Simulation summary

formula  space group  system  functional  remark  anisotropic hyperfine constant b of ⁹³Nb (A∥ = a + 2b) [MHz]
monoclinic HfO2  P21/c  Nb on Hf's site next to Si on Hf's site, charge -2, spin 1/2, about C1 symmetry, nucleus: Nb with 7 O at 2.09 to 2.30 Å, part of the defect and with the most spin  PBEsol on HSE06 geometries  transition-metal guests' couplings missed their lab check; may be spin-contaminated; the orbital term is left out, and may be large  53.4
monoclinic ZrO2  P21/c  Cl on O's site next to Nb on Zr's site, charge -1, spin 1/2, on the O site with 3 Zr at a mean 2.09 Å, about C1 symmetry, nucleus: Nb with 6 O at 2.12 to 2.34 Å and 1 Cl at 2.39 Å, part of the defect and with the most spin  r²SCAN on HSE06 geometries  transition-metal guests' couplings missed their lab check; the orbital term is left out, and may be large; in a test radical the isotropic part was over 25% off the all-electron value  -63.8